DFT results

1. Sc2O2Se [No. 164]: r²SCAN+rVV10 net magnetic moment μ 0.0 Bohr magnetons per atom
2. K8TaMo7O24 [P4/mmm]: r2SCAN (remark: the magnetic order is undecided) net magnetic moment μ 0.0 Bohr magnetons per atom
3. In3SnO6 [No. 148]: r2SCAN net magnetic moment μ 0.0 Bohr magnetons per atom
4. Hf3Si2 [No. 127]: r2SCAN net magnetic moment μ 0.0 Bohr magnetons per atom
5. KHf2Pt2BiSb2 [No. 156]: r2SCAN net magnetic moment μ 0.0 Bohr magnetons per atom
6. Ca4CrV3O12 [P-1]: r2SCAN (remark: the magnetic order is undecided) net magnetic moment μ 0.1 Bohr magnetons per atom
7. Ag [Pnnm]: r2SCAN net magnetic moment μ 0.0 Bohr magnetons per atom
8. Tc3O8 [No. 65]: r2SCAN (remark: the magnetic order is undecided) net magnetic moment μ 0.0 Bohr magnetons per atom
9. AgGaSiTe4 [No. 82]: r²SCAN+rVV10 net magnetic moment μ 0.0 Bohr magnetons per atom
10. Cu3TiTa3O11 [No. 9]: r²SCAN+U net magnetic moment μ 0.0 Bohr magnetons per atom
11. CuNbO3 [No. 167]: HSE06 net magnetic moment μ 0.0 Bohr magnetons per atom
12. Sb2TeSe2 [No. 62]: r²SCAN+rVV10 net magnetic moment μ 0.0 Bohr magnetons per atom
13. Sr21La6O26 [No. 160]: r2SCAN (remark: the magnetic order is undecided) net magnetic moment μ 0.0 Bohr magnetons per atom
14. GaSiTe2 [No. 156]: r²SCAN+D4 net magnetic moment μ 0.0 Bohr magnetons per atom
15. SrB2C8 [No. 15]: HSE06 net magnetic moment μ 0.0 Bohr magnetons per atom
16. K2InGaSn4 [No. 4]: r²SCAN+rVV10 net magnetic moment μ 0.0 Bohr magnetons per atom